Simulation summary

With SCAN+rVV10, we obtain for a Lu_In center in delafossite copper indium oxide (1 in 7) (remark: doubtful: it includes the strain energy of another functional's geometry) a substitution energy of -4.80 eV.